Computed values

According to v2-sregTM, La5As4Bi [No. 139] (uniaxial strain ε = -1% along [110]) has a DOS within ~0.2 eV of E_F of 0.074 states/eV per atom.